Computed values

A N atom occupying an O lattice site in bixbyite indium(III) oxide (No. 206) (charge +2, spin 1/2, about C1 symmetry, nucleus: In with 5 O at 2.14 to 2.19 Å and 1 N at 2.29 Å, 2.29 Å from the atom with the most spin) was studied in r2SCAN on HSE06 geometries, where its e²Qq/h of ¹¹⁵In equals 117 MHz and its Voronoi spin population of the atom equals -0.003 electrons.